Calculated properties

Q: What does TPSS give for vacancy-ordered double perovskite Cs2TiCl6 (pressurized to 6 GPa) (remark: doubtful)?
A: The mh* (harmonic average over directions) is 1.572 m₀.

Task: estimate the HSE06@PBE result for cubic Rb2PdF6 in Fm-3m (under biaxial strain of -3% in the (001) plane, other dimensions fixed).
Answer: computed energy band gap 4.40 eV

Q: What does PBEsol+D3(BJ) give for trigonal Ga2AlAs3 in P3m1 (under biaxial strain of +2.4% in the (0001) plane, other dimensions fixed)?
A: The mh* (harmonic average over directions) is 0.161 m₀.

Q: What does DFT-r2SCAN give for monoclinic NbSnSe2Te2 in P2/m?
A: The DOS within ~0.2 eV of EF is 0.400 states/eV per atom.